DFT results

Ti$_{3}$Pt on Al$_{2}$O$_{3}$ by r²SCAN (remark: a learned potential made the glass) => Φ$_{m}$,vac (separated metal slab) 3.63 eV, unrelaxed work of adhesion 3.52 J/m²
Tl (0001) contact to ML MoSSe (S side down) by r²SCAN+rVV10 => rigid work of separation 0.515 J/m², vertical separation d$_{z}$ at the interface 3.04 Å, contact work function 3.58 eV, vacuum level with the sheet relative to that without it 0.310 eV